Computed values

Calculations on TiO2 (rutile) ((100) film at +0.5% biaxial strain, space group Pnnm) with HSE06 on r2SCAN+rVV10 geometries (remark: not checked against measurements) yield a theoretical electronic band gap of 3.40 eV.
Calculations on the conversion of aqueous [Al(C5H7O2)(H2O)4]²⁺ to [Al(C5H7O2)2(H2O)2]⁺ with uptake of one C5H7O2⁻ and loss of 2 H2O (ligand, in any protonation state: acetylacetonate) with PBE0-D3(BJ)/SMD//B3LYP-D4 with no outer waters (remark: the same calculation in ωB97M-V/SMD missed its lab check; the method's mean absolute error on like measurements is 8.8 log units) yield a log10 of the stability constant at 25 °C of 20.6.
Calculations on a Ga atom (bonded to 4 O; 2.49 Å from the defect) at interstitial H (charge -1; as a hydroxyl; nearest metals Ga at 2.5 Å, Zn at 2.6 Å, Ga at 2.6 Å, In at 2.8 Å and Ga at 3.0 Å) in a-InGaZnO4 obtained at a quenching rate of 270 K ps⁻¹ with HSE06 on r2SCAN geometries (remark: such values missed their lab check; a learned potential made the glass; metals trap two of the electrons, and in HSE06 such forms are almost never as stable as charge +1; includes a lasting rearrangement of the glass; the sign means little, as η is near 1) yield a ⁷¹Ga C_Q of -22.9 MHz.
Calculations on interstitial P in 4H-SiC (P63mc) with DFT-HSE06 yield a closest phosphorus–carbon distance, charge state +3 of 1.80 Å, a closest phosphorus–carbon distance, charge state +1 of 1.78 Å and a closest phosphorus–carbon distance, charge state -1 of 1.75 Å.